We ran r2SCAN's bands with HSE06's correction to the gap (with spin-orbit coupling) on rhombohedral Ge₃Ir₄Sb₆Te₃ (R3̄) (temperature: 300, doping: 20) and found that its calculated band gap with spin-orbit coupling, negative for an overlap is 0.98 eV.